DFT results

At the r2SCAN level, an O atom (bonded to 3 In and 1 Ga; 3.58 Å from the defect) at an O vacancy holding one H (charge -1; as H on metal; the missing O was bonded to 3 In and 1 Ga; nearest metals In at 2.1 Å, In at 2.3 Å, Ga at 2.4 Å, In at 2.6 Å and Ga at 3.7 Å) in InGaZnO4 in the amorphous state (remark: not checked against measurements; a learned potential made the glass; metals trap two of the electrons, and in HSE06 such forms are almost never as stable as charge +1; without the cell's charged background, about 0.2 eV higher per unit of positive charge; with the core hole its sign may differ) shows an initial-state O 1s core-level binding energy shift relative to the O average in the defect-free film of 0.18 eV and an initial-state oxygen 1s core-electron binding energy minus that of the same atom without the defect of -0.19 eV.